Computed values

## Ag(001)/P4mm-PbTiO3(001)/Ag(001) junction in short circuit, 16 cation planes thick, ending in TiO2 below and PbO above, fcc Ag strained to fit the film, abrupt single-domain model, polarized toward the top interface
r²SCAN+rVV10 results
remark: not checked against measurements; the electrode is strained by up to 5.0%
perpendicular strain ε⊥ at the centre of the film, measured from bulk with the same in-plane lattice: -1.8 %

## FE PbZr0.5Ti0.5O3 (tetragonal, P4mm, (001) orientation) between the Co-terminated faces of two CoAl(001) electrodes shorted together, 16 cation planes thick, ending in (Zr,Ti)O2 below and PbO above, ordered alloy, CsCl-type CoAl strained to fit the film, abrupt single-domain model, polarized away from the top interface
r²SCAN+rVV10 results
remark: not checked against measurements
perpendicular strain ε⊥ at the centre of the film, measured from bulk with the same in-plane lattice: -0.9 %
mean bulk cation–anion polar displacement along the out-of-plane direction: 0.42 angstrom